## W (space group Im-3m), Zr on W's site at the 1/2⟨111⟩ 71° mixed dislocation, Burgers vector 1/2⟨111⟩, line along ⟨111⟩, glide plane (110), one defect per 8.2 Å of line
GGA-PBEsol results
remark: the same calculation in r2SCAN missed its lab check
dislocation binding energy E_b (E_b > 0 means attraction): 0.86 eV

## gallium nitride (space group P6₃mc, hexagonal), sulfur on the nitrogen site at the undissociated basal-plane screw dislocation, Burgers vector 1/3⟨11-20⟩, line along ⟨11-20⟩, core structure: shuffle set, in the middle of a six-membered ring, one defect per 12.7 Å of line
HSE06 on r2SCAN geometries results
remark: the same calculation in r2SCAN missed its lab check in Si
defect–dislocation interaction energy at defect charge q = +1, with attraction counted as positive: 0.98 eV

## Ni (space group Fm-3m), Sn on Ni's site at the 1/2⟨110⟩ edge dislocation, Burgers vector 1/2⟨110⟩, line along ⟨112⟩, glide plane (111), one defect per 8.7 Å of line
r2SCAN on RPBE geometries results
remark: this method missed its lab check
dislocation binding energy E_b (E_b > 0 means attraction): 0.70 eV

## indium phosphide (space group F-43m, cubic), bismuth on the phosphorus sublattice at the P-core 90° Shockley partial dislocation, Burgers vector 1/6⟨112⟩, line along ⟨110⟩, glide plane (111), core structure: glide set, with the double-period reconstruction, one defect per 16.7 Å of line
r²SCAN results
remark: this method missed its lab check in Si
segregation energy to the dislocation with E_F at VBM + 0.49 eV, sign chosen so that positive means attraction: 0.54 eV
segregation energy to the dislocation with E_F at VBM + 1.03 eV, sign chosen so that positive means attraction: 0.54 eV

## ZnS (space group F-43m), Li on Zn's site at the S core of the 30° Shockley partial, Burgers vector 1/6⟨112⟩, line along ⟨110⟩, glide plane (111), core structure: glide set, unreconstructed, one defect per 15.2 Å of line
r²SCAN results
remark: this method missed its lab check in Si; only the best place tried, as it's hardly bound or is repelled; the clean core has a lower form, which was corrected for; includes the potential of a charged line, which depends on the cell
defect–dislocation binding energy at midgap E_F, q = +1 at the core and q = -1 in the bulk, positive for attraction: -0.31 eV

## Ta (space group Im-3m), Cr on Ta's site at the 1/2⟨111⟩ 71° mixed dislocation, Burgers vector 1/2⟨111⟩, line along ⟨111⟩, glide plane (110), one defect per 8.5 Å of line
GGA-PBEsol results
remark: the same calculation in r2SCAN missed its lab check
dislocation binding energy E_b (E_b > 0 means attraction): 0.70 eV

## silicon carbide (space group P6₃mc, hexagonal), substitutional Cr on the Si site at a pure-edge threading dislocation (b = a), 4H stacking, [0001] line with b = 1/3⟨11-20⟩, glide on (1-100), lowest-energy reconstruction found for the core, single defect per 10.1 Å length of dislocation
dielectric-dependent r2SCAN hybrid on r2SCAN geometries results
remark: the same calculation in r2SCAN missed its lab check in Si; may not be converged with the cell's size; a better reconstructed core would probably bind less
defect–dislocation binding energy at midgap E_F, q = -1 at the core and q = 0 in the bulk, positive for attraction: 2.55 eV

## boron arsenide (space group F-43m, cubic), phosphorus on the boron sublattice at the B-core 30° Shockley partial dislocation, Burgers vector 1/6⟨112⟩, line along ⟨110⟩, glide plane (111), core structure: glide set, with its core atoms paired along the line, one defect per 13.5 Å of line
r²SCAN results
remark: this method missed its lab check in Si; includes the potential of a charged line, which depends on the cell
defect–dislocation interaction energy at defect charge q = +2, with attraction counted as positive: 1.65 eV
defect–dislocation interaction energy at defect charge q = +1, with attraction counted as positive: 1.75 eV

## germanium (space group Fd-3m, cubic), Ag interstitial at the perfect screw dislocation, Burgers vector 1/2⟨110⟩, line along ⟨110⟩, core structure: glide set, reconstructed with a double period, one defect per 16.1 Å of line
r²SCAN results
remark: this method missed its lab check in Si; the clean core has a lower form, which was corrected for
segregation energy to the dislocation with E_F at VBM + 0.05 eV, sign chosen so that positive means attraction: 1.35 eV
segregation energy to the dislocation with E_F at VBM + 0.15 eV, sign chosen so that positive means attraction: 1.35 eV

## silicon (space group Fd-3m, cubic), Ta interstitial at the perfect screw dislocation, Burgers vector 1/2⟨110⟩, line along ⟨110⟩, core structure: glide set, reconstructed with a double period, one defect per 15.4 Å of line
r²SCAN results
remark: this method missed its lab check
defect–dislocation interaction energy at defect charge q = 0, with attraction counted as positive: 1.25 eV
defect–dislocation interaction energy at defect charge q = +1, with attraction counted as positive: 1.17 eV
defect–dislocation interaction energy at defect charge q = -1, with attraction counted as positive: 1.45 eV

## aluminum nitride (space group P6₃mc, hexagonal), Li interstitial at the a+c mixed threading dislocation core, b = (1/3)⟨11-23⟩, u = [0001], gliding on (1-100), lowest-energy core of those found, linear defect density 1/(10.0 Å)
HSE06 on r2SCAN geometries results
remark: the same calculation in r2SCAN missed its lab check in Si; the core shifts or is rebuilt, so it depends on the defects' spacing; may not be converged with the cell's size
segregation energy to the dislocation with E_F at VBM + 1.35 eV, sign chosen so that positive means attraction: 1.22 eV
segregation energy to the dislocation with E_F at VBM + 4.15 eV, sign chosen so that positive means attraction: 4.19 eV

## gallium arsenide (space group F-43m, cubic), Bi_As at the As core of the perfect 60° dislocation, Burgers vector 1/2⟨110⟩, line along ⟨110⟩, glide plane (111), core structure: glide set, with a 5/7 ring and a single period, one defect per 16.0 Å of line
r²SCAN results
remark: this method missed its lab check in Si
defect–dislocation interaction energy at defect charge q = 0, with attraction counted as positive: 0.56 eV

## Ag (space group Fm-3m), Re on Ag's site at the 1/2⟨110⟩ edge dislocation, Burgers vector 1/2⟨110⟩, line along ⟨112⟩, glide plane (111), one defect per 9.9 Å of line
GGA-PBEsol results
remark: the same calculation in r2SCAN missed its lab check; only the best place tried, as it's hardly bound or is repelled
dislocation binding energy E_b (E_b > 0 means attraction): 0.01 eV

## aluminum antimonide (space group F-43m, cubic), H_i at the 30° Al-core Shockley partial, Burgers vector 1/6⟨112⟩, line along ⟨110⟩, glide plane (111), core structure: glide set, with its core atoms paired along the line, one defect per 17.5 Å of line
r²SCAN results
remark: this method missed its lab check in Si; includes the potential of a charged line, which depends on the cell
defect–dislocation binding energy at midgap E_F, q = +1 at the core and q = -1 in the bulk, positive for attraction: 1.25 eV
defect–dislocation interaction energy at defect charge q = +1, with attraction counted as positive: 1.81 eV
defect–dislocation interaction energy at defect charge q = -1, with attraction counted as positive: 0.14 eV

## Pt (space group Fm-3m), In on Pt's site at the 1/2⟨110⟩ edge dislocation, Burgers vector 1/2⟨110⟩, line along ⟨112⟩, glide plane (111), one defect per 9.6 Å of line
GGA-PBEsol results
remark: the same calculation in r2SCAN missed its lab check in other metals
dislocation binding energy E_b (E_b > 0 means attraction): 0.50 eV

## gallium antimonide (space group F-43m, cubic), Ga-site Zn at the 90° Sb-core Shockley partial, Burgers vector 1/6⟨112⟩, line along ⟨110⟩, glide plane (111), core structure: glide set, with the double-period reconstruction, one defect per 17.3 Å of line
r²SCAN results
remark: this method missed its lab check in Si; includes the potential of a charged line, which depends on the cell
segregation energy to the dislocation with E_F at VBM + 0.07 eV, sign chosen so that positive means attraction: 0.40 eV
segregation energy to the dislocation with E_F at VBM + 0.35 eV, sign chosen so that positive means attraction: 0.40 eV

## boron nitride (space group F-43m, cubic), V substituting for B at an undissociated screw dislocation, b = 1/2⟨110⟩, line direction ⟨110⟩, lowest-energy core structure found, one defect per 10.2 Å of line
HSE06 on r2SCAN geometries results
remark: the same calculation in r2SCAN missed its lab check in Si
defect–dislocation interaction energy at defect charge q = 0, with attraction counted as positive: 2.04 eV
defect–dislocation interaction energy at defect charge q = +1, with attraction counted as positive: 2.22 eV
defect–dislocation interaction energy at defect charge q = -1, with attraction counted as positive: 3.34 eV

## gallium phosphide (space group F-43m, cubic), P-site C at the 30° Ga-core Shockley partial, Burgers vector 1/6⟨112⟩, line along ⟨110⟩, glide plane (111), core structure: glide set, with its core atoms paired along the line, one defect per 15.4 Å of line
HSE06 on r2SCAN geometries results
remark: the same calculation in r2SCAN missed its lab check in Si; includes the potential of a charged line, which depends on the cell
defect–dislocation interaction energy at defect charge q = -1, with attraction counted as positive: 0.09 eV

## zinc oxide (space group P6₃mc, hexagonal), substitutional Cd on the Zn site at a pure-edge threading dislocation (b = a), Burgers vector 1/3⟨11-20⟩, line along [0001], glide plane (1-100), core structure: 8 ring, one defect per 10.4 Å of line
HSE06 on r2SCAN geometries results
remark: the same calculation in r2SCAN missed its lab check in Si
defect–dislocation interaction energy at defect charge q = 0, with attraction counted as positive: 0.89 eV

## Ru (space group P63/mmc), S on Ru's site at the basal ⟨a⟩ edge dislocation, Burgers vector 1/3⟨11-20⟩, line along ⟨1-100⟩, glide plane (0001), one defect per 9.3 Å of line
GGA-PBEsol results
remark: the same calculation in r2SCAN missed its lab check in other metals
dislocation binding energy E_b (E_b > 0 means attraction): 2.72 eV

## aluminum arsenide (space group F-43m, cubic), iron on the aluminum sublattice at the Al-core 90° Shockley partial dislocation, Burgers vector 1/6⟨112⟩, line along ⟨110⟩, glide plane (111), core structure: glide set, with the double-period reconstruction, one defect per 16.1 Å of line
r²SCAN results
remark: this method missed its lab check in Si; includes the potential of a charged line, which depends on the cell
segregation energy to the dislocation with E_F at VBM + 0.78 eV, sign chosen so that positive means attraction: 0.92 eV
segregation energy to the dislocation with E_F at VBM + 1.29 eV, sign chosen so that positive means attraction: 0.26 eV

## niobium (space group Im-3m, cubic), Pt solute substituting for Nb at the edge dislocation with Burgers vector 1/2⟨111⟩, b = 1/2⟨111⟩, line direction ⟨112⟩, slip plane (110), defect spacing of 8.0 Å along the line
RPBE on PBEsol geometries results
remark: the same calculation in r2SCAN missed its lab check in other metals
dislocation binding energy E_b (E_b > 0 means attraction): 0.08 eV

## rhodium (space group Fm-3m, cubic), Ar solute substituting for Rh at the edge dislocation with Burgers vector 1/2⟨110⟩, b = 1/2⟨110⟩, line direction ⟨112⟩, slip plane (111), defect spacing of 9.3 Å along the line
GGA-PBEsol results
remark: the same calculation in r2SCAN missed its lab check in other metals
dislocation binding energy E_b (E_b > 0 means attraction): 1.45 eV